First-principles data

A sheet of As2Se3 (on the lattice of Sb2Se3) was studied in HSE06@PBE, where its ionization potential equals 5.78 eV.